Al2SiO5 (Cmcm), neutral Al vacancy, 48-atom cell / DFT-LDA / M_tot per cell: 0.928 Bohr magnetons / highest spin magnetic moment among all atomic sites: 0.626 Bohr magnetons